Calculated properties

crystal, symmetry, case, functional, remark, result, experiment
silver zinc tin sulfide (Ag2ZnSnS4), I-42m, "+1% biaxial strain in the (110) plane, other dimensions held", PBEsol, -, total energy per atom referenced to zero strain 2.070 meV per atom; mean in-plane stress σ∥ (positive = tensile) 1.458 GPa, -
wurtzite magnesium selenide, -, -1.5% biaxial strain in the (10-10) plane, PBEsol+D3(BJ)+SOC, -, calculated band-gap energy 2.55 eV, "unstrained MgSe (zincblende, F-43m): band gap = 4.0 eV"
Ca2Rh3P, R-3m, -, r2SCAN, -, D_calc 6.958 g/cm^3; average nearest-neighbor distance ⟨dNN⟩ 2.610 Å; lattice constant a 5.488 Å; cell parameter along the c axis 11.53 Å; P-site bond length averaged over the 6 nearest neighbours 2.490 Å, -
CaLa2Ir, R3m, at 6 GPa, SOGGA, -, density of states within about 0.2 eV of the Fermi energy 1.125 states/eV per atom; Fermi velocity averaged over the Fermi surface 2.618 10⁵ m/s, -
TiNiGe, P-6m2, on the lattice of TiIrGe, HSE06, -, density of states within about 0.2 eV of the Fermi energy 0.262 states/eV per atom; electron spin polarization in an energy window around EF -2.02 %, -
Hf3Mn2In, Cmmm, on the lattice of Hf3Ti2In, PBEsol, -, calculated band-gap energy 0.00 eV, -
pyrite titania, -, -, HSE06, without LO-TO splitting, highest Γ-point phonon frequency 707 cm^-1, "TiO2 (rutile, P42/mnm): highest zone-centre phonon = 826 cm⁻¹ (single crystal, B2g mode)"
PtCoO2 delafossite, -, -, HSE06, -, volume 10.1 Å³/atom, -
MnRh2Sb, Fm-3m, on the lattice of MnCo2Sb, LDA (VWN), -, density of states within about 0.2 eV of the Fermi energy 0.993 states/eV per atom; Fermi velocity averaged over the Fermi surface 2.702 10⁵ m/s; electron spin polarization in an energy window around EF -41.22 %; largest local spin magnetic moment μ_spin 3.469 μ_B, -
TaVIr2O8, Immm, +0.5% biaxial strain in the (001) plane, N12, -, calculated band-gap energy 0.00 eV, -
Mg2SCl2, R-3m, -, PET-OMat-S+D3(BJ) (machine-learned potential), -, enthalpy of formation -1.93 eV per atom, -
BaZnAl3, I4mm, -, r2SCAN+SOC, -, volume 22.7 Å³/atom, -
ordered Ga0.75Al0.25N, R3m, +0.8% uniaxial strain along [11-20], GFN1-xTB (tight binding), -, softest optical mode frequency at q = 0 (negative if unstable) 74.31 cm^-1, -
PbSn2ZnS4, Cm, +3% biaxial strain in the (100) plane, HSE06, -, calculated minimum vertical band gap 1.883 eV; total energy per atom referenced to zero strain 6.304 meV per atom; mean in-plane stress σ∥ (positive = tensile) 1.261 GPa, -
LiMgZn3Al, R3m, -, vdW-DF2, -, enthalpy of mixing ΔH_mix from the R-3m end members Mg2Zn3Al and Li2Zn3Al -11.17 meV per atom, -
AgAlSnS4, I-4, -, PET-OMat-S+D3(BJ) (machine-learned potential), -, enthalpy of formation -0.67 eV per atom, -
Sr2Au, Pnnm, +1.2% biaxial strain in the (010) plane, LDA, -, density of states within about 0.2 eV of the Fermi energy 0.583 states/eV per atom, -
Ag2CdSiSSe3, Cm, "+2% biaxial strain in the (001) plane, other dimensions held", HSE06, -, softest optical mode frequency at q = 0 (negative if unstable) 38.96 cm^-1, -
BaLaPd2As2, P-3m1, -, SCAN, -, density of states within about 0.2 eV of the Fermi energy 0.255 states/eV per atom, -
LuSeF, P4/nmm, -, RS-DDH, -, calculated band-gap energy 2.15 eV, -
TiSeTe, C2/m, -, rVV10, -, volume 25.4 Å³/atom, -
Ta2NbGe2, P4/mbm, -, HSE06, -, volume 16.5 Å³/atom, -
FrLiHgS2, I-4m2, -, PET-MAD-S 1.6+D3(BJ) (machine-learned potential), -, Hill shear modulus 19.01 GPa; Young's modulus E in the Hill approximation 46.44 GPa; elastic stiffness constant C11 59.34 GPa; elastic stiffness constant C12 7.93 GPa; elastic stiffness constant C13 15.49 GPa; elastic stiffness constant C33 53.50 GPa, -
NiAs-type NbS, P63/mmc, +2% uniaxial strain along [1-100], optB88-vdW, -, density of states within about 0.2 eV of the Fermi energy 0.693 states/eV per atom; Fermi velocity averaged over the Fermi surface 5.018 10⁵ m/s; total energy per atom referenced to zero strain 2.683 meV per atom; uniaxial normal stress (compression negative) 3.084 GPa, -